Calculated properties

1. bond-breaking step CH2NCCH* → CHCN* + CH2* on the Al/Cu-terminated (101) slab of θ-CuAl2: r²SCAN+rVV10//rev-vdW-DF2 (remark: not checked against measurements) reaction energy at infinite separation of the adsorbed species -0.60 eV
2. one-layer CuInP2Se6 sheet adopting the CuInP2S6 structure, biaxial strain ε = -1%, optimized from a polar starting geometry, P↑: PBEsol with spin-orbit coupling (remark: not checked against measurements) valence band edge E_v at the zone centre relative to the vacuum above the top surface -5.212 eV, Γ-valley conduction band edge E_c relative to the vacuum level on the upper side -4.245 eV